Cl on the Sc sublattice at the Σ5 (310)[001] symmetric tilt GB of Cu3Au-type Al3Sc, most stable solute configuration, Γ = 1/1.06 atoms/nm² / r2SCAN / smallest Cl-Al spacing around the Cl solute: 2.52 angstrom / smallest Cl-Sc spacing around the Cl solute: 2.57 angstrom / Voronoi volume of the Cl solute: 21.3 Å^3